Calculated properties

a single Cu adatom on the Al_0.75Pb_0.25 top layer of Al(111) was studied in r2SCAN+rVV10 (remark: the added element's arrangement is assumed), where its minimum adatom–Al distance at the TS of the lowest-barrier hop equals 2.33 Å, its vertical distance above the clean surface's outermost atom at the saddle of the minimum-barrier hop equals 0.84 Å, its Bader charge at the saddle point of the lowest-barrier hop equals -0.45 e and its magnitude of the Hirshfeld atomic spin population N↑ − N↓ of the adatom at the easiest hop's saddle point equals 0.00 Bohr magnetons.